First-principles data

HSE06 predicts that a Ga vacancy near the interface between Al2SiO5 and GaN(0001) (in GaN, 1.5 Å from interface 2 (GaN (000-1), N face, against Al2SiO5), 4 N neighbours) (remark: one site in one model; the defect moves or rebonds away from this site) has a total spin magnetic moment (q = +1) of 0.00 μ_B and a shortest N-N distance across the vacancy in charge state +1 of 1.11 Å. HSE06 (relaxed in HSE06) + transition-state theory with r²SCAN prefactors gives Cl on O's site in amorphous InGaZnO4 of low density (5.53 g/cm³) (mean over sites) (remark: a learned potential made the glass; not checked against measurements; a lower hop is often missed; one hop doesn't show how mobile it is) a log10 k_hop for Cl relocating by its lowest-barrier hop, k in s⁻¹, q = +1, 100 °C of 0.1, a log10 k_hop for Cl relocating by its lowest-barrier hop, k in s⁻¹, q = +1, 250 °C of 3.8 and a log10 k_hop for Cl relocating by its lowest-barrier hop, k in s⁻¹, q = +1, 400 °C of 5.9. r2SCAN predicts that MoP (space group P-6m2) (WC-type structure) has a Bader charge of P on the site beside 6 Mo of -0.78 e and a Bader charge of Mo on the site beside 6 P of 0.78 e. rev-vdW-DF2 gives the decomposition of surface-bound CO2 to surface-bound CO and oxygen adatom on Ir(100) (remark: not checked against measurements) a reaction energy for separately adsorbed reactants and products of -0.86 eV. r²SCAN + T-matrix predicts that Ru on C's site in 3C-SiC (space group F-43m) (neutral) (remark: not checked against measurements) has a lowest resonance frequency of phonon scattering from scattering phase shifts, sharp and broad resonances alike of 3.4 THz. HSE06 gives a defect pair of a hydrogen interstitial defect and carbon incorporated on the oxygen sublattice in ferroelectric orthorhombic HfO2 (charge 0, spin 1/2, on the O site with 3 Hf at a mean 2.10 Å, about C1 symmetry, nucleus: Hf with 6 O at 2.04 to 2.22 Å, 1 C at 2.29 Å and 1 H at 2.47 Å, 2.29 Å from the atom with the most spin) (remark: this charge is never the stable one; the electron may be partly the host's own; the isotropic part lacks core polarization) a hafnium-177 hyperfine interaction tensor eigenvalue closest to zero of 99.8 MHz, an intermediate-magnitude principal value of the ¹⁷⁷Hf hyperfine tensor of 101 MHz and a ¹⁷⁷Hf principal hyperfine coupling constant (largest in magnitude) of 144 MHz. PBE0-D3(BJ) on r²SCAN+rVV10 geometries gives the reaction Si-N + H2 → Si-H + H-N of one molecule with one Si-N bond in hydrogenated a-SiCN containing 21 atom % H (Si46N32C26H28 supercell) (at one 1.84 Å bond picked for a low product, with the attacked Si bonded to 1 N and 3 C, and the leaving N to 3 Si at angles of 84° and 132° to the bond) (remark: barely checked against measurements; the glass is a bond-switching model; this glass's gap and easiest reactions may be those of defects; probably about 0.2 eV too low, to judge by coupled cluster on molecules) a relative TS energy ΔETS (w.r.t. the gas-phase reactant and guest-free glass) of 1.18 eV and a barrier height from the molecule's lowest-energy configuration adjacent to the bond of 1.30 eV. PBEsol ΔSCF on r²SCAN+rVV10 geometries predicts that an N atom (in C16H41HfN4; bonded to H, 2 C and Hf) of reacted Hf(NEt2)4 (turned into C16H41HfN4 (with H from the slab, on O)) on a-Al2O3 with OH coverage of 7.2 nm⁻² (coverage 0.45 × 10¹⁴ cm⁻²) (remark: not checked against measurements; one small patch, and a learned potential made the glass; the surface is metastable, as it has a lower form; other products may be lower) has a core-level shift of N 1s, referenced to N bonded to 2 C and Hf in isolated gas-phase Hf(NEt2)4 of 1.54 eV. PBEsol gives perovskite BaTiO3 with 1 Mg and 2 Nb both substituting for Ti per 8 formula units (energetically preferred among the configurations studied, no residual stress, space group No. 8 (Cm), a ≤ b ≤ c (pseudocubic), monodomain at 0 K with strain held fixed) (remark: the same calculation in r2SCAN+rVV10 missed its lab check; the cell is polar, so this may be a frozen ferroelectric's response) a smallest eigenvalue of the static dielectric tensor of 42.2, a second-largest eigenvalue of the total (electronic + ionic) dielectric tensor of 61.3 and an ε_static (largest eigenvalue) of 111. r²SCAN+rVV10 gives the etch step (*Ge)2(*GeH)Ge(CH3) + HF(g) → (*Ge)2GeF(CH3) + *GeH2 (HF breaking the Ge-Ge dimer bond) on Ge(100)(2×1) with two H atoms per dimer (one on each Ge) (1.28 nm² slab model) (remark: its k-points omit Γ, so the gap may be too wide) a vacuum-aligned HOMO level of the starting slab of -4.78 eV and an E_LUMO (slab, before reaction, vs. vacuum) of -3.39 eV. r2SCAN predicts that Mn on Ga's site next to P on N's site in wurtzite GaN (space group P63mc) (in its lowest form at each charge) (remark: not checked against measurements) has a (+/0) defect level above the top of the valence band of 1.02 eV, a pressure coefficient of ε(+1/0) − EV of 9 meV/GPa and a linear pressure coefficient of E_CBM − ε(+1/0) of 27 meV/GPa. ωB97X-D3(BJ) predicts that the transition state for the gas-phase protolysis reaction SiHCl2F + HF → SiCl2F2 + H2 (on the singlet surface) has a H–H bond-forming distance of 1.00 Å and a Mayer bond order of the nascent H–H bond of 0.41. PBEsol at r²SCAN's lattice predicts that a defect pair of a vacancy on the oxygen sublattice and silicon incorporated on the yttrium sublattice in cubic Y2O3 (space group Ia-3) (charge state +1, C1 symmetry) has a ⟨d(Si–O)⟩ over 3 O neighbors of the defect Si of 1.752 Å. HSE06 predicts that H at an interstitial site in amorphous In-Sn-Zn oxide (In:Sn:Zn = 1:1:1 at. ratio) (150-atom supercell, sample 2, EF at the CBM, referenced to ½H2) (remark: a learned potential made the glass; not checked against measurements; includes a lasting rearrangement of the glass) has a most-stable-site formation energy (charge -1, OH plus two adjacent trapped electrons) of -0.16 eV. DD-r²SCAN + one-dimensional multiphonon theory with HSE06 coupling gives bismuth incorporated on the titanium sublattice in anatase (TiO2) (spin-polarized, total moment 0 μB at charge state +1 and 1 μB at charge state 0) (remark: one charge is never the lowest (negative U); other routes probably dominate; such values missed their lab check badly, and real capture can be far faster) an electron-capture cross section of the +1 charge state at 300 K, direct multiphonon process of 1.5e-19 cm². G0W0@ωB97X-D3(BJ)//ωB97X-D3(BJ) gives gaseous GaH2(OtBu) (name: (tert-butoxo)dihydridogallium) (remark: not checked against measurements) an IE of occupied level 2, numbered from the top with degenerate levels merged of 11.5 eV, an IE of occupied level 3, numbered from the top with degenerate levels merged of 12.5 eV, an IE of occupied level 4, numbered from the top with degenerate levels merged of 12.8 eV, an IE of occupied level 5, numbered from the top with degenerate levels merged of 13.2 eV, an IE of occupied level 6, numbered from the top with degenerate levels merged of 14.0 eV and an IE of occupied level 7, numbered from the top with degenerate levels merged of 14.7 eV. HISS gives N_Si close to the Si4O5N2–Si(001) interface (3.9 Å deep in Si, measured from interface 1) (remark: one site in one model; the same calculation in HSE06 missed its lab check) a +1/0 CTL with respect to the VBM of Si of 0.29 eV and a 0/-1 CTL with respect to the VBM of Si of 1.24 eV. r2SCAN predicts that an O atom (bonded to 1 Ga and 3 Zn; 3.60 Å from the defect) at an O vacancy holding two H (charge +2; as one H on metal and a hydroxyl; the missing O was bonded to 2 Ga and 1 Zn; nearest metals Zn at 1.7 Å, Ga at 1.8 Å, Ga at 3.0 Å, Ga at 3.1 Å and Ga at 3.6 Å) in Ga-Zn-O in the amorphous phase (Ga:Zn at. ratio 1:1) (remark: not checked against measurements; a learned potential made the glass; includes a lasting rearrangement of the glass; without the cell's charged background, about 0.2 eV higher per unit of positive charge; with the core hole its sign may differ) has an O 1s binding energy shift without final-state effects, relative to the O average in the defect-free film of 1.04 eV and an initial-state O 1s core-level binding energy shift relative to the same atom in the defect-free structure of 0.44 eV. ωB97M-V/SMD//B3LYP-D4 predicts that the oxidation of the Si-Si bond in the SiH(OSiH3)2-SiH3 cluster (a model for the native oxide of silicon) by H2O2 in the presence of NH3 in aqueous medium (1 mol dm⁻³ preassociated etchant, 3 further water molecules treated explicitly, oxidation in more than one elementary step) (remark: this method missed its lab check) has a complexation free energy at 25 °C (reactant complex minus separated reactants) of 35.5 kJ/mol, a ΔG(INT) vs. separated reactants (adduct, 25 °C) of 21.2 kJ/mol, a Gibbs free energy of TS2 (Si–O formation, Si–Si and O–O cleavage, H transfer) relative to the separated reactants at 25 °C of 53.3 kJ/mol and a ΔG(separated reactants → product complex) at 25 °C of -522.7 kJ/mol. optB86b-vdW predicts that a bilayer of α-In2Se3-type In2S3 (fourfold side down) on α-In2Se3-type In2S3 (fourfold side up) sliding from AcBbA BcCaB to AcBbA CaAbC stacking (at 1 GPa vertical pressure, sites listed from the bottom up, capitals for anions) (remark: the same calculation in r2SCAN+rVV10 missed its lab check; a layer's own planes slip at some shifts, so it may keep its form only by symmetry) has a domain wall (DW) width (shear type, Frenkel-Kontorova estimate) of 2.87 nm. r²SCAN-D4/SMD//B3LYP-D4 predicts that the aqueous oxidation of the Si-Si bond of SiH3-SiH3 (a cluster model of silicon) by H2O2 with HCl (3 more H2O in the explicit shell, preassociated etchant at 1 mol/L, alternative to the lowest route, oxidation in one elementary step) (remark: this method missed its lab check) has a ΔG‡ at 25 °C (maximum rise in G from the reactants or any prior minimum) of 87.8 kJ/mol. r²SCAN on HSE06 geometries predicts that a defect pair of a vacancy on the silicon sublattice and gallium incorporated on the silicon sublattice in zinc-blende SiGe (an ordered alloy, charge 0, spin 1/2, about C1 symmetry, nucleus: Si with 4 Ge at 2.39 to 2.43 Å, 5.95 Å from the atom with the most spin) (remark: the isotropic part lacks core polarization) has a ²⁹Si a_iso of -28.8 MHz and a b(²⁹Si) (A∥ = a + 2b) of -5.14 MHz. ωB97X-D3(BJ) predicts that the reactant complex of the gas-phase reaction Mo(cyclo[CH2CHCHCHCHCHCH])(CO)2 + Si(CH3)(OSiH3)3 → Mo(cyclo[CH2CHCHCHCHCHCH])(Si(OSiH3)3)(CH3)(CO)2 (singlet; second reactant: a molecular model of a methyl; surface modeled: a low-k organosilicate) has a distance between the Si and C atoms whose bond is broken in the reaction of 1.84 Å, a MBO(Si–C) for the bond broken during the reaction of 1.22, a Mo–Si separation for the bond created by the reaction of 4.39 Å, a Mayer bond index of the Mo-Si bond that the reaction creates of 0.00, a Mo–C separation for the bond created by the reaction of 4.74 Å and a Mayer bond index of the Mo-C bond that the reaction creates of 0.00. r²SCAN + harmonic transition-state theory predicts that an excess chlorine atom in a-Ru37Ta37N26 (mean across supercells, quantum tunneling not included) (remark: not checked against measurements; a most stable site has a host atom moved to another place, and a lower one may have been missed; an unconverged hop may be higher; a site's energy may be too low, if the glass itself settled; leaves out a cell with no converged saddle; for H in metallic glasses such barriers are mostly above the measured ones; a learned potential made the glass; may be off by several orders of magnitude) has a log₁₀[D(25 °C)/(m²/s)] of -64.9, a log₁₀[D(100 °C)/(m²/s)] of -53.3 and a log₁₀[D(400 °C)/(m²/s)] of -32.7. r2SCAN predicts that a defect pair of sulfur on a lattice site and gallium on a lattice site in Si (lowest-energy structure taken separately for each charge) has a lowest principal value of the defect elastic dipole, q = +1, Fermi energy at the valence-band maximum (expansion positive) of 1.4 eV, a middle of the three eigenvalues of the elastic dipole P, charge state q = +1, Fermi level pinned at the VBM, P > 0 for expansion of 1.4 eV and a largest eigenvalue of the defect force-dipole tensor at charge +1, with the Fermi level at the valence band edge (positive when the defect expands the lattice) of 2.0 eV. r²SCAN+rVV10 predicts that an Y adatom on Ag(111) has a d(ad–Ag), shortest, most stable site of 2.78 Å, a zad − z_top(clean) at the lowest-energy site of 2.09 Å, a Bader charge at the most stable site of 1.39 e and a magnitude of the adatom's Hirshfeld magnetic moment (spin only) at the lowest-energy site of 0.00 μ_B. HSE06 on r²SCAN geometries gives an O atom (bonded to 1 In and 2 Ga at 1.86 to 2.18 Å) in non-crystalline In–Ga–Zn oxide with [In]:[Ga]:[Zn] = 1:4:1 (pristine, quenched model 8) (remark: such values missed their lab check; a learned potential made the glass; the sign means little, as η is near 1) a ¹⁷O quadrupole coupling constant (C_Q) of 4.73 MHz. HSE06 on r²SCAN geometries gives an In atom (neighbours O at 2.05, 2.08 and 2.13 Å; nearest metal Zn at 3.13 Å; 3.08 Å from the defect) with the most spin in its sphere at an O vacancy holding one H (charge 0; as H on metal; the missing O was bonded to 2 In and 2 Zn; nearest metals Zn at 1.8 Å, Zn at 2.1 Å, In at 2.5 Å, In at 2.8 Å and In at 3.1 Å) in amorphous In-Zn oxide (In:Zn = 2:1) (remark: not checked against measurements; a learned potential made the glass; it may ionize in a larger cell; this method's Ga and In couplings were 30 to 70% too small in two measured radicals; the isotropic part lacks core polarization; this form is never the stable one in HSE06) a ¹¹⁵In isotropic hyperfine coupling constant of 4295 MHz, a ¹¹⁵In A-tensor principal value (smallest by absolute value) of 4207 MHz, an intermediate-magnitude principal value of the ¹¹⁵In hyperfine tensor of 4209 MHz and a ¹¹⁵In hyperfine coupling tensor principal component (largest in magnitude) of 4468 MHz. HSE06-D3(BJ)//r²SCAN+rVV10 predicts that the etch step *ZnF + *O + HF(g) + HF(g) → *ZnF-F + *O-H + HF(g), where F is shared with Zn and Zn (HF splitting its H-F bond over ZnF and O, with a second HF as the proton's relay) on wurtzite ZnO(10-10) fluorinated to 11.9 F nm⁻² (initial Zn coordination: O at 1.88, O at 1.93, O at 1.99, F at 2.05 Å, lateral cell area 1.34 nm²) (remark: not checked against measurements; a barrierless path may exist; a higher saddle may lie on the way; the saddle covers only a later part of the step; the saddle covers only part of the step; the saddle may be that of another motion; the surface is metastable, as it has a lower form) has an activation energy of the reverse reaction starting from the adsorbed products of -0.05 eV. PBEsol on r²SCAN geometries gives Rh migration by the interstitial mechanism in IrO2 (space group P42/mnm) (remark: not checked against measurements) a migration barrier Em (∥ [001]) of 0.18 eV, a migration barrier in all three dimensions of 1.82 eV and a formation energy of the highest transition state for Rh migration, referenced to bulk Rh of 5.35 eV. TASK predicts that V_Si near the interface of HfO2/SiO2 on Si(110) (at a depth of 2.8 Å in the Si from interface 1, between its upper (110) surface and SiO2, site bound to 4 Si) (remark: one site in one model; one charge is only metastable; includes a wider rearrangement of the stack; the same calculation in HSE06 missed its lab check) has a +1/0 CTL with respect to the VBM of Si of -0.76 eV. r²SCAN+rVV10 gives a cluster of 2 Mg atoms on a MoSe2 monolayer (no chemical reaction with the support) (remark: this method missed its lab check) an energy of the heaped or upright form relative to the flat-lying form of 0.35 eV.